Simulation summary

Within DFT (PBE), tetragonal Fe₃CoNi₂ intermetallic [No. 123] is found to have a ΔHf of -0.02 eV/atom.
rhombohedral lithium tantalum niobium oxide Li₂TaNbO₆ [No. 148] was studied in MACE-MPA-0 (machine-learned potential), where its ΔHf equals -2.74 eV/atom.
In the lab, AlN (P63mc) shows a formation enthalpy of -318 kJ/mol (298.15 K). cubic aluminum nitride AlN [No. 205] was studied in r²SCAN+rVV10 (remark: doubtful: it includes the strain energy of another functional's geometry), where its ΔHf equals -1.28 eV/atom.
Within r2SCAN meta-GGA, In8P3As5 [Pm] (Pm order with 42% unlike pairs) is found to have a ΔHf of -0.38 eV/atom.
Within MACE-MPA-0+D3(BJ) (machine-learned potential), BaSrZr2O6 [Cmmm] is found to have a ΔHf of -3.46 eV/atom.
tetragonal Sr₆CN₂Se [No. 123] was studied in DFT (PBEsol), where its ΔHf equals -0.40 eV/atom.
Within DFT-LDA, orthorhombic lanthanum titanium aluminum oxide La₃TiAl₂O₉ [No. 65] (remark: doubtful: it includes the strain energy of another functional's geometry) is found to have a ΔHf of -3.62 eV/atom.
Within DFT (PBE), tetragonal strontium hafnium titanium oxide Sr₂HfTiO₆ [No. 123] is found to have a ΔHf of -3.25 eV/atom.
Experiment gives KHgBr3 (phase not stated) a formation enthalpy of -550.2 kJ/mol. Within PET-OMat-S (machine-learned potential), rhombohedral potassium mercury bromide KHgBr₃ [No. 161] is found to have a ΔHf of -1.07 eV/atom.
hexagonal titanium molybdenum nitride TiMoN₂ [No. 174] was studied in DFT-LDA (remark: doubtful: it includes the strain energy of another functional's geometry), where its ΔHf equals -1.33 eV/atom.
monoclinic sodium scandium gold oxide NaSc₂AuO₄ [No. 12] was studied in WC, where its ΔHf equals -2.62 eV/atom.
Within r2SCAN meta-GGA, monoclinic indium aluminum oxide InAl₃O₆ [No. 8] (remark: doubtful: it includes the strain energy of another functional's geometry) is found to have a ΔHf of -2.63 eV/atom.
Within DFT (PBE), orthorhombic Cd₂SnO₄ is found to have a ΔHf of -1.31 eV/atom.
Rb3MnF6 [I4/mmm] was studied in DFT (PBEsol), where its ΔHf equals -2.61 eV/atom.
tetragonal vanadium niobium oxide VNbO₄ [No. 115] was studied in DFT (PBEsol), where its ΔHf equals -2.47 eV/atom.
tetragonal Al₂SbAs [No. 115] was studied in LAK, where its ΔHf equals -0.37 eV/atom.
Within PBE+U, monoclinic FeSnAs₂O₈ [No. 12] is found to have a ΔHf of -1.77 eV/atom.
In5P2As2Sb [I-4m2] was studied in MACE-MPA-0 (machine-learned potential), where its ΔHf equals -0.20 eV/atom.
AuB3P3 [Pm] was studied in revPBE (remark: doubtful: it includes the strain energy of another functional's geometry), where its ΔHf equals 0.15 eV/atom.
tetragonal calcium copper sulfide CaCu₂S₂ [No. 139] was studied in AM05, where its ΔHf equals -0.82 eV/atom.
rhombohedral Mg₂SnGeO₆ [No. 146] was studied in DFT (PBEsol) (remark: doubtful: it includes the strain energy of another functional's geometry), where its ΔHf equals -2.22 eV/atom.
Within MACE-MPA-0 (machine-learned potential), orthorhombic CrFeCoNi intermetallic [No. 25] is found to have a ΔHf of 0.06 eV/atom.
trigonal ZrGeSi₂O₈ [No. 143] was studied in r2SCAN meta-GGA, where its ΔHf equals -2.79 eV/atom.
Sc3InAlN5 [Cm] was studied in WC (remark: doubtful: it includes the strain energy of another functional's geometry), where its ΔHf equals -1.38 eV/atom.